crystal  symmetry  system  method  remark  result  lab value
calcium ruthenium rhodium oxide (Ca2RuRhO6)  C2/m, no. 12  (110)-oriented surface, 5.9 Å film  DFT-HSE06  -  maximum local spin moment 1.463 μB  -
intermetallic Mg4LaCu  P-62m, no. 189  Ag on the Mg site (Ag_{Mg}) (next to 2 Cu, 2 La and 8 Mg), 1 in 24  MACE-MPA-0 (machine-learned potential)  -  ΔE_sub -0.2 eV  -
intermetallic TiPt2Ga  Pmmn, no. 59  neutral vacant Ga site (Va_{Ga}), 32-atom cell  HISS  -  density of states within about 0.4 eV of the Fermi energy 0.338 states/eV per atom  -
TlInCdGeSe4  I222, no. 23  -  DFT-HSE06  -  avg. distance from In to its 10 NNs 3.464 Å  -
intermetallic Ba5Sr4(100) surface  I4/mmm, no. 139  21.5 Å film  r2SCAN+SOC  -  density of states within about 0.2 eV of the Fermi energy 1.415 states/eV per atom  -
Ga8AsSb7  P2, no. 3  neutral Sb antisite on the Ga site (Sb_{Ga}) (site 2 of 4), 32-atom cell, from the pure elements  PET-OMAD-S+D3(BJ) (machine-learned potential)  -  E_form 1.3 eV  -
intermetallic TiIr(010) surface  Cmcm, no. 63  8.2 Å film  DFT-r2SCAN  doubtful: the cells may differ in a second way, such as a distortion that only some of them made, so their differences needn't come from the stated change  density of states within about 0.4 eV of the Fermi energy 0.931 states/eV per atom  -
lanthanum rhodium zinc germanide (La2Rh4ZnGe3)  P-4m2, no. 115  neutral Rh antisite on the Ge site (Rh_{Ge}) (4-fold site), 30-atom cell, from the pure elements  DFT-PBEsol  -  E_form 1.3 eV  -
AuAgC4N4  P2/c, no. 13  Se on the N site (Se_{N}) (site 2 of 2), 1 in 16  MS0  -  theoretical widest DOS gap near the Fermi level EF 0.829 eV; theoretical gap between the highest occupied and lowest unoccupied levels 0.663 eV  -
tantalum niobium nitride (Ta3Nb5N12)  Pm, no. 6  -  PET-OMAD-S (machine-learned potential)  -  mean atomic volume 10 Å³ per atom  -
cadmium mercury telluride (CdHg2Te3)  Pmm2, no. 25  -  vdW-DF3-opt2  doubtful: it includes the strain energy of another functional's geometry  formation energy from the elements -0.2 eV atom⁻¹  -
WV3SeTe7  Cm, no. 8  neutral O interstitial (O_{i}), 36-atom cell, from the pure elements  DFT-HSE06  doubtful: it includes the strain energy of another functional's geometry  E_form -1.3 eV  -
barium molybdenum telluride (BaMo3Te3)  P6_3/m, no. 176  -  DFT-PBEsol  without LO-TO splitting  highest phonon wavenumber at q = 0 (without LO–TO splitting) 259 cm^-1  -
Ti6WO12  R-3  (10-11) surface, 11.3 Å film  r2SCAN+D3(BJ)  -  work function φ 4.4 eV  -
LiNbO3-type magnesium metastannate(11-20) surface  -  10.5 Å film  SCAN  -  theoretical E_gap 1.7 eV  MgSnO3 (phase not stated): optical gap = 3.38 eV (film, direct allowed, spray-deposited from 1:1 Mg:Sn solution, annealed at 500 C, Tauc plot)
PbCd3Se3Te  Pmm2, no. 25  neutral Pb antisite on the Cd site (Pb_{Cd}) (next to 2 Se and 2 Te), 32-atom cell  DFT-HSE06  -  mean outward relaxation of the nearest neighbours around the defect 0.243 Å; largest displacement of a host atom 0.429 Å  -
intermetallic TiAuCu2  Fm-3m, no. 225  -  PBEsol+DMFT  -  maximum long-time d-shell magnetic moment in the paramagnetic phase 0.226 μB; highest instantaneous on-site magnetic moment of the d electrons 1.701 μB; quasiparticle mass enhancement factor m*/mb 1.187  -
hafnium palladium phosphide (HfPd2P2)  P-3m1, no. 164  (11-20)-oriented surface, 3.9 Å film  PBEsol+DMFT  -  theoretical E_gap 0.0 eV  -
intermetallic La3ScZn4(110) surface  P4/mmm, no. 123  12.3 Å film  DFT-r2SCAN  -  mean nearest-neighbour distance 3.008 Å; slab thickness between the outermost nuclei 10.51 Å; shortest nearest-neighbor distance 2.756 Å  -
intermetallic Rh2In9(001) surface  P2_1/c, no. 14  4.8 Å film  DFT-PBEsol  -  theoretical E_gap 0.0 eV  -
beta-strontium orthosilicate  -  Ge on the O site (Ge_{O}) (site 3 of 4), 1 in 16  DFT-HSE06  -  lattice constant a 5.758 Å; length of lattice vector b 7.524 Å; c 11.63 Å; volumetric strain based on volume per atom 9.895 %  -
hafnium titanium carbide (Hf5TiC6)  P-3m1, no. 164  neutral B interstitial (B_{i}), 36-atom cell  DFT-r2SCAN  -  largest displacement of a host atom 0.273 Å  -
manganese tetrachloride (MnCl4)  P2/c, no. 13  -  DD-r2SCANH  -  theoretical widest DOS gap near the Fermi level EF 2.044 eV; theoretical gap between the highest occupied and lowest unoccupied levels 2.044 eV; maximum local spin moment 3.106 μB  -
Rb2AgBr3Cl  Amm2, no. 38  neutral vacant Rb site (Va_{Rb}), 28-atom cell  rev-vdW-DF2  -  density of states within about 0.4 eV of the Fermi energy 0.350 states/eV per atom  -
TiIr2In  P4/mmm  (110) surface, 8.4 Å film  DFT-PBEsol  -  surface energy per unit area 2.0 J/m²  -
Li2LaBiSe4  P2/m  Sb substituting for Se (next to 2 Bi, 1 La and 3 Li), 1 in 16  HSE12  doubtful  total spin moment ms of the cell 0.500 μB; maximum local spin moment 0.134 μB  -
MnWO4  Cmcm  neutral W vacancy, 36-atom cell  DFT-PBEsol  not the ground state  total spin moment ms of the cell 26 μB; maximum local spin moment 4.000 μB  -
MgLaCuZn  F-43m  (110) surface, 12.2 Å film  DFT-PBEsol  -  density of states within about 0.2 eV of the Fermi energy 0.608 states/eV per atom  -
dysprosium silver antimonide (DyAgSb2)  P4/nmm, no. 129  -  TASK  -  density of states within about 0.2 eV of the Fermi energy 0.793 states/eV per atom; spin polarisation in the vicinity of the Fermi level -65.39 %; maximum local spin moment 4.657 μB  -
Co2Cu2Al  R-3m  (10-11) surface, 8.8 Å film  EAM (force field)  -  surface energy per unit area 1.7 J/m²  -
yttrium scandium gold germanide (YScAu2Ge2)  P3m1, no. 156  Ni on the Au site (Ni_{Au}) (7-fold site), 1 in 8  DFT-HSE06  -  density of states within about 0.4 eV of the Fermi energy 0.120 states/eV per atom  -
potassium strontium ruthenium oxide (KSr2RuO5)  Immm, no. 71  (010)-oriented surface, 9.1 Å film  DFT-r2SCAN  not the ground state  surface energy per unit area 1.1 J/m²  -